DFT results

At the DD-PBE0 on HSE06 geometries level, Y on Al's site next to interstitial N in wurtzite AlN (P63mc) (charge +2, spin 1/2, about C1 symmetry, nucleus: Al with 4 N at 1.82 to 1.96 Å, 2.79 Å from the atom with the most spin) shows an e²qQ/h of ²⁷Al of 19.6 MHz and a Voronoi spin population of the atom of 0.028 electrons.